Calculated properties

| Compound | Symmetry | Case | Theory | Remark | Result |
|---|---|---|---|---|---|
| polar orthorhombic (Pca21) ZrO2 with Al on 12.5% of the cation sites and compensating vacancies on 3.12% of the O sites, with the dopants filling adjacent cation planes in turn, normal to the polar phase's c axis | - | stress-free, Zr28Al4O62 cell, uniform polarization reversal with oxygen crossing the cation planes, through Pbcm | r²SCAN+rVV10 | the polar phase is strongly distorted | mean displacement of the anion sublattice relative to the cation sublattice 0.821 Å; effective charge of an anion over its travel -1.97 e |
| amorphous Si3N4 surface bearing 4.3 fluorine atoms and 4.3 NH groups per square nanometer | - | etch step (*N)2(*NH)SiF + H2O(g) → (*N)2SiF(OH)···*NH2 (H2O adding across the Si-N back bond (to *NH)), Si centre, starting bond lengths Si–F 1.59 Å, Si–N 1.69, 1.80 and 1.84 Å, surface area per cell 1.16 nm² | transition-state theory on HSE06-D3(BJ)//r²SCAN+rVV10 | r2SCAN+rVV10 missed its lab check on barriers; its edge-sharing tetrahedra may be unusually reactive; one patch of a glass that a learned potential made; one site of one small amorphous model; the surface is metastable, as it has a lower form | common logarithm of the rate in s⁻¹ per empty site for crossing the barrier from the gas at 1 Torr and 25 °C -21.8; common logarithm of the rate in s⁻¹ per empty site for crossing the barrier from the gas at 1 Torr and 250 °C -11.7; common logarithm of the rate in s⁻¹ per empty site for crossing the barrier from the gas at 1 Torr and 600 °C -6.3; log10 k (k in s⁻¹, reaction from the adsorbed state, 25 °C) -20.5; log10 k (k in s⁻¹, reaction from the adsorbed state, 250 °C) -6.6; log10 k (k in s⁻¹, reaction from the adsorbed state, 600 °C) 0.8 |
| wurtzite GaN | P63mc | Cd on Ga's site next to Mn on Ga's site, charge +1, spin 1, about Cs symmetry, nucleus: Ga with 4 N at 1.92 to 2.02 Å, 3.19 Å from the atom with the most spin, mean of 2 alike | DD-PBE0 on HSE06 geometries | the isotropic part lacks core polarization | ⁶⁹Ga isotropic hyperfine coupling 26.1 MHz; dipolar hyperfine coupling T(⁶⁹Ga) (A∥ = A_iso + 2T) 2.06 MHz |
| monoclinic HfO2 | P21/c | Br on O's site, on the 4e site with 3 Hf + 1 O neighbours at a mean 2.19 Å | DD-RSH-CAM | a lower state may be missing; a further charge may be stable; this method missed its lab check | max. stable charge state q 3 e |
| a-SiO2/a-InGaZnO4 stack (model 2) | - | added F atom (bonded to 1 Ga at 2.12 Å, 1 Zn at 2.14 Å and 1 In at 2.20 Å; 3.5 Å into the amorphous InGaZnO4 from the interface) at an O vacancy with added F (charge +1; 3.5 Å into the amorphous InGaZnO4 from the interface) in a stack | r²SCAN ΔSCF on HSE06 geometries | atoms' shifts narrowly missed their lab check; one small model of the interface | F 1s BE vs. amorphous InGaZnO4 VBM (calibrated to one measured line) 684.32 eV |
| HfZrO4 | #7 | point defect Ag(Hf), polar orthorhombic phase, Hf and Zr in alternate (001) planes, charge +1, spin 1, about C1 symmetry, nucleus: O with 2 Hf at 2.13 to 2.30 Å, 2 Zr at 2.15 to 2.30 Å and 1 O at 2.35 Å, 2.35 Å from the atom with the most spin | r²SCAN on HSE06 geometries | a lower, rearranged state exists; in a test radical the isotropic part was over 25% off the all-electron value | isotropic ¹⁷O hyperfine constant A_iso -16.2 MHz; uniaxial hyperfine constant b of the oxygen-17 nucleus (A∥ = a + 2b) -12.1 MHz |
| theta-Al2O3 | C2/m | Mg on Al's site next to Mg on Al's site, charge +1, spin 3/2, on the Al site with 4 O at a mean 1.77 Å and the Al site with 6 O at a mean 1.93 Å, about C1 symmetry, nucleus: O with 2 Al at 1.82 to 1.92 Å and 1 Mg at 1.93 Å, 2.97 Å from the atom with the most spin | HSE06 | - | isotropic ¹⁷O hyperfine constant A_iso -21.2 MHz; uniaxial hyperfine constant b of the oxygen-17 nucleus (A∥ = a + 2b) -33.4 MHz; ¹⁷O quadrupole coupling constant -9.79 MHz; η_EFG 0.36; spin-up minus spin-down electron count in the atom's Voronoi cell 0.626 electrons; site-projected net spin of s character (PAW sphere) 0.012 electrons |
| 6-fold site of α-AlF3(01-12) | - | reaction Al(CH3COO)2* + F* + CH3COOH(g) → Al(CH3COO)3* + HF(g) at a top Al atom (originally bonded to 6 F), surface area of 1.92 nm² per cell | rev-vdW-DF2//r²SCAN+rVV10 | not checked against measurements; a state may be metastable | ligand uptake energy (negative = exothermic) 0.25 eV |
| TiN | Fm-3m | ordered alloy with Co on 1 of 8 Ti sites, neutral Ti7CoN8 cell of symmetry Fm-3m, in tension along [100], other stresses relaxed | r2SCAN | - | σ_true at 15% tensile strain 32.3 GPa; σ_true at 17.5% tensile strain 32.0 GPa; σ_true at 20% tensile strain 31.1 GPa |
| Ru(acac)2(CO)2 adsorbed on Ru(10-15) precovered with 5.9 Si per nm² | - | 1.69 nm² cell, acac: acetylacetonate | rev-vdW-DF2 | this method missed its lab check on clean surfaces; an adsorbed state may be short-lived; the clean surface was searched harder than the layer | change in adsorption energy relative to the clean surface (positive = weaker binding) 1.75 eV |
| amorphous indium zinc oxide with an atomic In:Zn ratio of 5:1 | - | In atom (bonded to 5 O; 2.93 Å from the defect) at an O vacancy holding one H (charge +1; as H on metal; the missing O was bonded to 4 In; nearest metals In at 2.0 Å, In at 2.4 Å, In at 2.4 Å, In at 2.9 Å and In at 3.4 Å) | r2SCAN | such values missed their lab check, which had only other elements; a learned potential made the glass | nuclear quadrupole interaction constant C_Q(¹¹⁵In) -329 MHz; quadrupolar asymmetry 0.66 |
| beta-Ga2O3 | #12 | Be(Ga)-Zr(Ga) complex, global-minimum configuration found for each charge state | HSE06 | the supercell may bias an open shell's anisotropy; not checked against measurements | lowest principal elastic dipole moment at charge +1 and EF = Ev (positive sign: defect expands the lattice) 0.4 eV; intermediate principal value of the force dipole tensor (elastic dipole, positive for dilation of the crystal) in the +1 charge state, EF at the valence band top 1.4 eV; elastic dipole tensor, max. principal value (q = +1, EF at VBM, > 0 for expansion) 4.5 eV |
| gas-phase conversion of SiF2(OH)2 to SiF(OH)3 via protonolysis by H2O with release of HF | - | - | transition-state theory with Eckart tunneling on PW6B95-D3(BJ)//ωB97X-D3(BJ) | the same calculation in ωB97M-V missed its lab check on rates | log10 of the high-pressure-limit rate constant (cm³ molecule⁻¹ s⁻¹) at 100 °C -27.2; log10 of the high-pressure-limit rate constant (cm³ molecule⁻¹ s⁻¹) at 200 °C -24.6; log10 of the high-pressure-limit rate constant (cm³ molecule⁻¹ s⁻¹) at 300 °C -22.8; log10 of the high-pressure-limit rate constant (cm³ molecule⁻¹ s⁻¹) at 400 °C -21.6 |
| diamond cubic Si | #227 | Bi(Si)-Vac(Si) complex, charge 0, spin 1/2, about Cs symmetry, nucleus: Bi with 3 Si at 2.71 Å, part of the defect, 3.35 Å from the atom with the most spin | PBEsol on HSE06 geometries | the ground state is unsure; may be spin-contaminated | spin-up minus spin-down electron count in the atom's Voronoi cell 0.015 electrons |
| amorphous indium gallium oxide with an atomic In:Ga ratio of 2:1 | - | O atom (neighbours Ga at 1.87 Å (which has 4 O), Ga at 1.91 Å (4 O), In at 2.33 Å (6 O), In at 2.37 Å (7 O); 3.96 Å from the defect) at an O vacancy (charge 0; the missing O was bonded to 3 In and 1 Ga; nearest metals In at 2.0 Å, In at 2.1 Å, In at 2.1 Å, Ga at 2.3 Å and Ga at 4.0 Å) | LAK with a full core hole on r²SCAN geometries | such values missed their lab check; a learned potential made the glass; it may ionize in a larger cell | O K-edge XAS onset shift vs. the same atom in the defect-free structure 0.46 eV; O K-edge absorption centroid shift relative to the same atom without the defect 0.17 eV |
| Mg on Hf's site in a stack of amorphous HfO2 and amorphous SiO2 between TiN(001) electrodes with 1.7 more O per nm² | - | 2.5 Å from the electrode's outer plane at interface 1 (with the amorphous HfO2), at a site bonded to 1 N + 6 O, 8.6×10¹³ per cm² | PBEsol | one site in one model | Bader electron transfer from the defect to the electrode -0.79; qB(Mg), the net Bader charge 1.73 e |